CaMg3O4 (space group Pmmm), neutral missing O atom (site 2 of 3), calculated in a cell of 32 atoms by r²SCAN → calculated width of the largest electronic gap close to E_F 3.118 eV, calculated energy separation between the highest filled and lowest empty states 3.118 eV
CuAu-type NbIr, Mo substitutional on Ir, site fraction 1/16 by r²SCAN+SOC → density of states within about 0.4 eV of the Fermi energy 0.768 states/eV per atom
Fe5CoSi2 (space group P-4m2), Pt substituting for Co, 1 in 4 by r²SCAN-L → density of states within about 0.4 eV of the Fermi energy 0.633 states/eV per atom, DOS spin polarization near E_F -6.36 %, net spin magnetic moment per cell 42.87 Bohr magnetons, maximum site-projected spin moment 2.600 Bohr magnetons
BaPd6Ge4 (space group P-6m2), Sn substitutional on Ge (9-fold site), site fraction 1/12 by HSE06 (remark: doubtful: it includes the strain energy of another functional's geometry) → energy of substitution -0.04 eV
PtNi3 (space group I4/mmm), (100) surface, 7.2 Å film by r²SCAN+rVV10 → magnetic moment per atom 0.73 μ_B/atom
(110)-oriented ordered In0.5Al0.5Bi surface (space group I-42d), film 4.6 angstroms in thickness by sX-LDA → calculated E_g (direct) 1.311 eV
(11-20)-oriented KLiTlSb surface (space group R3m), film 4.7 angstroms in thickness by HSE12 → electron affinity χ 2.55 eV
211 MAX phase Ti2AlC, Hf substitutional on Ti, site fraction 1/16 by r²SCAN → density of states within about 0.4 eV of the Fermi energy 0.361 states/eV per atom
CsKO8BrCl (space group R3m) by mTASK (remark: doubtful) → electron effective mass 2.10 mₑ
HfNiGe2 (space group Pmn21), (100) surface, 3.9 Å film by LDA (remark: doubtful) → WF 5.05 eV
MnBeTe2 (space group Cm) by MACE-MPA-0 (machine-learned potential) (remark: not the ground state) → Voigt–Reuss–Hill shear modulus 22.46 GPa, VRH-averaged elastic modulus E 58.20 GPa, ω_max(Γ) of the simulation cell 451.0 cm⁻¹, Poisson's ratio (Hill) 0.296, isotropic aggregate V_P 4.013 km/s, speed of sound (shear waves, polycrystal) 2.162 km/s
(110)-oriented Ti2TaNi surface (space group P4/mmm), film 8.4 angstroms in thickness by r²SCAN → specific surface energy 2.18 J m-2
Zr4N3 (space group I4/mmm), (100) surface, 11.4 Å film by HSE06 → density of states within about 0.2 eV of the Fermi energy 0.364 states/eV per atom
Cu3Au-type Pt3Sn, Cd substitutional on Pt, site fraction 1/24 by HSE03 → density of states within about 0.4 eV of the Fermi energy 0.226 states/eV per atom
CsRb2CrF6 (space group Fm-3m) by PBEsol → formation energy from the elements -2.74 eV atom⁻¹
Ti4NbCN4 (space group R3m), neutral N vacancy (site 2 of 4), 40-atom cell by HISS → density of states within about 0.4 eV of the Fermi energy 0.298 states/eV per atom
Rb2CoS2 (space group Ibam), Sr substitutional on Rb, site fraction 1/12 by HSE12 (remark: not the ground state) → calculated width of the largest electronic gap close to E_F 2.230 eV, calculated energy separation between the highest filled and lowest empty states 2.230 eV, net spin magnetic moment per cell 17 Bohr magnetons, maximum site-projected spin moment 2.643 Bohr magnetons
(100)-oriented BeTl2SiTe4 surface (space group I-42m), film 12.5 angstroms in thickness by MS0 → calculated E_g (direct) 0.742 eV
Mg2CdZnO4 (space group Cm), (010) surface, 8.3 Å film by HSE06 → calculated E_g (direct) 3.115 eV
HfSn2PtS8 (space group P3m1) by r²SCAN+rVV10 → cell length a 3.621 angstrom, unit-cell parameter c 23.25 angstrom
Mg2ScNbO6 (space group R3), Sn substitutional on Nb, site fraction 1/4 by r²SCAN+D3(BJ) → net spin magnetic moment per cell 1 Bohr magnetons, maximum site-projected spin moment 0.118 Bohr magnetons
Sr3AlO4F (space group I4/mcm), K substitutional on Sr (10-fold site), site fraction 1/12 by WC (remark: doubtful: the moment doesn't fit the electron count, so bands are partly filled on this k-mesh) → net spin magnetic moment per cell 0.584 Bohr magnetons, maximum site-projected spin moment 0.062 Bohr magnetons
ordered Ba0.8Ca0.2F2 (space group I4/m), neutral missing Ba atom, calculated in a cell of 30 atoms by DD-r²SCANH (remark: doubtful) → calculated width of the largest electronic gap close to E_F 6.768 eV
IrRh2In3, (010)-oriented slab, ~13 Å thick ({110} of the parent cubic lattice), outermost In replaced by Tl by HISS+SOC → WF 4.67 eV